Calculated properties

1. gas-phase reaction Ba(NEt2)2 → Ba(NEt2) + NEt2: a collision-limit estimate on CCSD(T)//PBE0-D3(BJ) (remark: not checked against measurements) log10 of an upper bound on the high-pressure rate constant in s⁻¹ (200 °C) -9.6, log10 of an upper bound on the high-pressure rate constant in s⁻¹ (300 °C) -4.5, log10 of an upper bound on the high-pressure rate constant in s⁻¹ (400 °C) -0.9
2. gas-phase reaction WF3(OH)3 → WF2(OH)3 + F: a collision-limit estimate on PBE0-D3(BJ) (remark: not checked against measurements) log10 of an upper bound on the high-pressure rate constant in s⁻¹ (200 °C) -31.6, log10 of an upper bound on the high-pressure rate constant in s⁻¹ (300 °C) -23.0, log10 of an upper bound on the high-pressure rate constant in s⁻¹ (400 °C) -17.0
3. gas-phase reaction Ni(C2Me2)(CO)3 → Ni(C2Me2)(CO)2 + CO, C2Me2: 2-butyne: a collision-limit estimate on ωB97M-V//PBE0-D3(BJ) (remark: not checked against measurements; at the collision or kT/h limit) log10 of an upper bound on the high-pressure rate constant in s⁻¹ (200 °C) 13.0, log10 of an upper bound on the high-pressure rate constant in s⁻¹ (300 °C) 13.1, log10 of an upper bound on the high-pressure rate constant in s⁻¹ (400 °C) 13.1
4. gas-phase reaction NbI5 → NbI4 + I: a collision-limit estimate on r2SCAN-D4//PBE0-D3(BJ) (remark: not checked against measurements) log10 of an upper bound on the high-pressure rate constant in s⁻¹ (200 °C) 1.6, log10 of an upper bound on the high-pressure rate constant in s⁻¹ (300 °C) 4.2, log10 of an upper bound on the high-pressure rate constant in s⁻¹ (400 °C) 6.1
5. the gas-phase reaction LiI → Li + I: a collision-limit estimate on PBE0-D3(BJ) (remark: not checked against measurements) log10 of an upper bound on the high-pressure rate constant in s⁻¹ (200 °C) -21.4, log10 of an upper bound on the high-pressure rate constant in s⁻¹ (300 °C) -15.1, log10 of an upper bound on the high-pressure rate constant in s⁻¹ (400 °C) -10.7
6. gas-phase reaction ZrEt(OMe)3 → Zr(OMe)3 + Et: a collision-limit estimate on ωB97M(2)//PBE0-D3(BJ) (remark: not checked against measurements) log10 of an upper bound on the high-pressure rate constant in s⁻¹ (200 °C) -10.3, log10 of an upper bound on the high-pressure rate constant in s⁻¹ (300 °C) -5.0, log10 of an upper bound on the high-pressure rate constant in s⁻¹ (400 °C) -1.3
7. the gas-phase reaction Y(iBu)3 → Y(iBu)2 + iBu: a collision-limit estimate on PBE0-D3(BJ) (remark: not checked against measurements) log10 of an upper bound on the high-pressure rate constant in s⁻¹ (200 °C) -9.6, log10 of an upper bound on the high-pressure rate constant in s⁻¹ (300 °C) -4.3, log10 of an upper bound on the high-pressure rate constant in s⁻¹ (400 °C) -0.6
8. gas-phase reaction In(NMe2)2(OiPr) → In(NMe2)2 + OiPr: a collision-limit estimate on ωB97M(2)//PBE0-D3(BJ) (remark: not checked against measurements) log10 of an upper bound on the high-pressure rate constant in s⁻¹ (200 °C) -15.2, log10 of an upper bound on the high-pressure rate constant in s⁻¹ (300 °C) -9.0, log10 of an upper bound on the high-pressure rate constant in s⁻¹ (400 °C) -4.7
9. gas-phase reaction [Ca(OMe)2]2 → 2 Ca(OMe)2: a collision-limit estimate on ωB97M-V//PBE0-D3(BJ) (remark: not checked against measurements) log10 of an upper bound on the high-pressure rate constant in s⁻¹ (200 °C) -8.4, log10 of an upper bound on the high-pressure rate constant in s⁻¹ (300 °C) -3.8, log10 of an upper bound on the high-pressure rate constant in s⁻¹ (400 °C) -0.6
10. gas-phase reaction Ti(MeCp)(OEt)3 → Ti(MeCp)(OEt)2 + OEt: a collision-limit estimate on ωB97M(2)//PBE0-D3(BJ) (remark: not checked against measurements) log10 of an upper bound on the high-pressure rate constant in s⁻¹ (200 °C) -19.8, log10 of an upper bound on the high-pressure rate constant in s⁻¹ (300 °C) -12.6, log10 of an upper bound on the high-pressure rate constant in s⁻¹ (400 °C) -7.6
11. gas-phase reaction CuCp(vtms) → CuCp + SiMe3(vinyl), vtms: vinyltrimethylsilane: a collision-limit estimate on ωB97M-V//PBE0-D3(BJ) (remark: not checked against measurements; unsure, as CCSD(T) disagrees) log10 of an upper bound on the high-pressure rate constant in s⁻¹ (200 °C) -0.3, log10 of an upper bound on the high-pressure rate constant in s⁻¹ (300 °C) 3.1, log10 of an upper bound on the high-pressure rate constant in s⁻¹ (400 °C) 5.4
12. gas-phase reaction [InMe2(NMe2)]2 → 2 InMe2(NMe2): a collision-limit estimate on ωB97M(2)//PBE0-D3(BJ) (remark: not checked against measurements) log10 of an upper bound on the high-pressure rate constant in s⁻¹ (200 °C) -2.7, log10 of an upper bound on the high-pressure rate constant in s⁻¹ (300 °C) 1.2, log10 of an upper bound on the high-pressure rate constant in s⁻¹ (400 °C) 3.9